Calculated properties

Formula, Symmetry, System, Method, Work function [eV]
LuZrOs2, Fm-3m, (311) surface, r2SCAN meta-GGA, 3.37
cubic Pt7Li, "Fm-3m, cubic", (110) surface plane, DFT (PBE), 5.10
trigonal Hf2Mg, "P-3m1, trigonal", (0001) surface plane, r2SCAN+rVV10, 4.32
YPtP, P-6m2, (0001) surface, r2SCAN meta-GGA, 2.31
rocksalt yttrium antimonide, "Fm-3m, cubic", (100) surface plane, r2SCAN meta-GGA, 4.07
CrB-type VB, Cmcm, (131) surface, r2SCAN meta-GGA, 3.79
La2BiO2, I4/mmm, (103) surface, r2SCAN meta-GGA, 2.81
orthorhombic Ba2GeSi, "Pmmn, orthorhombic", (001) surface plane, DFT (PBE), 1.73
BaHg, Pm-3m, (211) surface, DFT (PBE), 2.53
monoclinic CuSrC, "C2/m, monoclinic", (201) surface plane, r2SCAN meta-GGA, 2.98
SrAc3, Pm-3m, (110) surface, DFT (PBE), 2.83
tetragonal SnTh2, "I4/mcm, tetragonal", (112) surface plane, DFT (PBE), 3.33
Ba3Al5, P63/mmc, (0001) surface, DFT (PBE), 2.41
cubic polonium, "Pm-3m, cubic", (10-11) surface plane, r2SCAN+rVV10, 4.54
orthorhombic CuRaN, "Cmcm, orthorhombic", (100) surface plane, r2SCAN+rVV10, 2.50
monoclinic AuPdSr2, "P2_1/m, monoclinic", (001) surface plane, r2SCAN meta-GGA, 2.16
tetragonal LaSbTe, "I4/mmm, tetragonal", (001) surface plane, r2SCAN+rVV10, 5.55
orthorhombic InPd2Ba2, "Immm, orthorhombic", (011) surface plane, r2SCAN meta-GGA, 2.18
tetragonal CuBaN, "I4/mmm, tetragonal", (001) surface plane, r2SCAN+rVV10, 2.64
rhombohedral copper monoselenide, "R-3m, rhombohedral", (0001) surface plane, r2SCAN meta-GGA, 6.21
NiAs-type platinum monobismuthide, "P6_3/mmc, hexagonal", (11-20) surface plane, DFT (PBE), 4.29
trigonal Cu2ThCaSi2, "P-3m1, trigonal", (01-12) surface plane, r2SCAN meta-GGA, 3.70
inverse perovskite PbBa3O, "Pm-3m, cubic", (211) surface plane, r2SCAN+rVV10, 2.18
orthorhombic PtEr, "Pnma, orthorhombic", (211) surface plane, r2SCAN meta-GGA, 3.43